{"formula": "a-InGaZnO₄ (cooling rate 270 K/ps)", "case": "In atom (neighbours O at 2.12, 2.25, 2.26, 2.28 and 2.30 Å; H at 1.90 Å; nearest metal Ga at 2.99 Å; 1.9 Å from the defect) at interstitial H (charge -1; as H on metal; nearest metals In at 1.9 Å, In at 1.9 Å, Zn at 2.9 Å, Ga at 3.1 Å and Zn at 3.7 Å)", "xc": "DFT-r2SCAN", "remark": "such values missed their lab check, which had only other elements; a learned potential made the glass; usually not the lowest form at this charge", "QCC C_Q for In-115 [MHz]": -238, "EFG tensor asymmetry": 0.65}
{"formula": "amorphous 10:1:1 indium-gallium-zinc oxide", "case": "In atom (bonded to 7 O; to 6 O without the defect; 3.61 Å from the defect) at interstitial H (charge +1; as a hydroxyl; nearest metals In at 2.6 Å, In at 2.7 Å, In at 2.8 Å, Ga at 3.0 Å and In at 3.2 Å)", "xc": "DFT-r2SCAN", "remark": "such values missed their lab check, which had only other elements; a learned potential made the glass", "QCC C_Q for In-115 [MHz]": 148, "EFG tensor asymmetry": 0.88}
{"formula": "amorphous 1:1:2 indium-gallium-zinc oxide", "case": "In atom (bonded to 5 O; 3.78 Å from the defect) at an O vacancy (charge +2; the missing O was bonded to 1 In, 1 Ga and 2 Zn; nearest metals Zn at 2.4 Å, In at 2.5 Å, Zn at 2.7 Å, Zn at 2.9 Å and Ga at 3.0 Å)", "xc": "LAK on r2SCAN geometries", "remark": "such values missed their lab check, which had only other elements; a learned potential made the glass; includes a lasting rearrangement of the glass; the sign means little, as η is near 1", "QCC C_Q for In-115 [MHz]": 336}
{"formula": "amorphous 3:1:1 indium-gallium-zinc oxide", "case": "In atom (bonded to 5 O; 2.97 Å from the defect) at an O vacancy holding one H (charge +1; as H on metal; the missing O was bonded to 1 In and 3 Zn; nearest metals Zn at 2.0 Å, Zn at 2.1 Å, Zn at 2.4 Å, In at 2.5 Å and In at 3.0 Å)", "xc": "HSE06 on r2SCAN geometries", "remark": "such values missed their lab check, which had only other elements; a learned potential made the glass", "QCC C_Q for In-115 [MHz]": -181}
{"formula": "amorphous 2:1:2 indium-gallium-zinc oxide", "case": "In atom (bonded to 5 O; 2.51 Å from the defect) at an O vacancy holding two H (charge +2; as one H on metal and a hydroxyl; the missing O was bonded to 2 In and 2 Zn; nearest metals In at 2.2 Å, In at 2.6 Å, Zn at 2.7 Å, Zn at 3.0 Å and In at 3.8 Å)", "xc": "LAK on r2SCAN geometries", "remark": "such values missed their lab check, which had only other elements; a learned potential made the glass; the structure isn't a minimum in HSE06", "QCC C_Q for In-115 [MHz]": 205}
{"formula": "amorphous In-Ga mixed oxide with a molar In-to-Ga ratio of 3:1", "case": "In atom (bonded to 5 O at 2.06 to 2.27 Å), defect-free, melt-quenched sample 2", "xc": "LAK on r2SCAN geometries", "remark": "such values missed their lab check, which had only other elements; a learned potential made the glass", "QCC C_Q for In-115 [MHz]": -271}
{"formula": "amorphous 5:1:3 indium-gallium-zinc oxide", "case": "In atom (bonded to 5 O; to 6 O without the defect; 3.92 Å from the defect) at interstitial H (charge -1; as a hydroxyl; nearest metals Zn at 2.4 Å, In at 2.5 Å, In at 2.6 Å, In at 2.9 Å and In at 3.1 Å)", "xc": "HSE06 on r2SCAN geometries", "remark": "such values missed their lab check, which had only other elements; a learned potential made the glass; it may ionize in a larger cell; metals trap two of the electrons, and in HSE06 such forms are almost never as stable as charge +1; includes a lasting rearrangement of the glass", "QCC C_Q for In-115 [MHz]": 178}
{"formula": "In₂O₃ in the amorphous state", "case": "In atom (bonded to 6 O at 2.11 to 2.33 Å), defect-free, melt-quenched sample 2", "xc": "r2SCAN with semicore states", "remark": "such values missed their lab check, which had only other elements; a learned potential made the glass", "QCC C_Q for In-115 [MHz]": -161}
{"formula": "amorphous 3:1:2 indium-gallium-zinc oxide", "case": "In atom (bonded to 5 O; 2.98 Å from the defect) at interstitial H (charge +1; as a hydroxyl; nearest metals Zn at 2.4 Å, In at 2.5 Å, In at 2.7 Å, Ga at 3.0 Å and In at 3.0 Å)", "xc": "LAK on r2SCAN geometries", "remark": "such values missed their lab check, which had only other elements; a learned potential made the glass", "QCC C_Q for In-115 [MHz]": -186}
{"formula": "amorphous In-Ga-Zn oxide (In:Ga:Zn = 2:2:1)", "case": "In atom (bonded to 6 O at 2.12 to 2.33 Å), defect-free, quenched sample 2", "xc": "DFT-r2SCAN", "remark": "such values missed their lab check, which had only other elements; a learned potential made the glass; the sign means little, as η is near 1", "QCC C_Q for In-115 [MHz]": -134, "EFG tensor asymmetry": 0.99}
{"formula": "amorphous In-Zn mixed oxide with a molar In-to-Zn ratio of 1:3", "case": "In atom (with a share of the trapped electrons; neighbours O at 2.12, 2.14, 2.27 and 2.38 Å; nearest metal Zn at 2.61 Å; 5.52 Å from the defect) at interstitial H (charge -1; as a hydroxyl; nearest metals In at 2.3 Å, Zn at 2.4 Å, Zn at 2.6 Å, In at 2.7 Å and Zn at 2.7 Å)", "xc": "LAK on r2SCAN geometries", "remark": "such values missed their lab check, which had only other elements; a learned potential made the glass; it may ionize in a larger cell; metals trap two of the electrons, and in HSE06 such forms are almost never as stable as charge +1", "QCC C_Q for In-115 [MHz]": -237, "EFG tensor asymmetry": 0.65}
{"formula": "amorphous In-Ga-Zn oxide (In:Ga:Zn = 4:1:1)", "case": "In atom (bonded to 5 O and 1 H; to 6 O without the defect; 2.30 Å from the defect) at an O vacancy holding one H (charge +1; as H on metal; the missing O was bonded to 4 In; nearest metals In at 2.0 Å, In at 2.3 Å, In at 2.6 Å, In at 2.6 Å and In at 3.5 Å)", "xc": "LAK on r2SCAN geometries", "remark": "such values missed their lab check, which had only other elements; a learned potential made the glass", "QCC C_Q for In-115 [MHz]": 121}
{"formula": "amorphous In-Ga-Zn oxide (In:Ga:Zn = 2:1:3)", "case": "In atom (bonded to 5 O at 2.06 to 2.27 Å), defect-free, quenched sample 1", "xc": "HSE06 on r2SCAN geometries", "remark": "such values missed their lab check, which had only other elements; a learned potential made the glass", "QCC C_Q for In-115 [MHz]": -245}
{"formula": "amorphous In-Zn mixed oxide with a molar In-to-Zn ratio of 1:1", "case": "In atom (bonded to 5 O; 3.78 Å from the defect) at an O vacancy holding one H (charge +1; as H on metal; the missing O was bonded to 3 In and 1 Zn; nearest metals Zn at 1.9 Å, In at 2.2 Å, In at 2.6 Å, In at 2.7 Å and Zn at 2.7 Å)", "xc": "LAK on r2SCAN geometries", "remark": "such values missed their lab check, which had only other elements; a learned potential made the glass; the sign means little, as η is near 1", "QCC C_Q for In-115 [MHz]": 220}
{"formula": "amorphous In-Zn oxide (In:Zn = 5:1)", "case": "In atom (bonded to 6 O; 3.01 Å from the defect) at an O vacancy holding two H (charge +2; as one H on metal and a hydroxyl; the missing O was bonded to 4 In and 1 Zn; nearest metals Zn at 2.0 Å, In at 2.3 Å, In at 2.6 Å, In at 2.7 Å and In at 2.8 Å)", "xc": "DFT-r2SCAN", "remark": "such values missed their lab check, which had only other elements; a learned potential made the glass", "QCC C_Q for In-115 [MHz]": 188, "EFG tensor asymmetry": 0.56}
{"formula": "amorphous In-Ga mixed oxide with a molar In-to-Ga ratio of 1:1", "case": "In atom (neighbours O at 2.14, 2.16, 2.22, 2.22 and 2.32 Å; H at 1.87 Å; nearest metal In at 3.17 Å; 1.87 Å from the defect) at interstitial H (charge -1; as H on metal; nearest metals In at 1.9 Å, In at 2.3 Å, In at 2.7 Å, In at 3.2 Å and Ga at 3.4 Å)", "xc": "HSE06 on r2SCAN geometries", "remark": "such values missed their lab check, which had only other elements; a learned potential made the glass; usually not the lowest form at this charge", "QCC C_Q for In-115 [MHz]": -186, "EFG tensor asymmetry": 0.12}